Simulation summary

When a surface Co atom (bonded to 9 Co, and to Mo of the adsorbate; 0.1 Å below the adsorbate-free surface's top heavy atom) beside reacted MoOCl4 (split into Cl2MoO (on Co) and 2 × Cl (on Co)) on bare Co(0001) (coverage 1.19 per nm²) is calculated with r2SCAN+rVV10 (remark: other products may be lower), the smallest bond length d(Co–Co) is 2.34 Å, the longest Co–Co bond length is 2.66 Å and the r(Co_surf–Mo_ads) is 2.22 Å.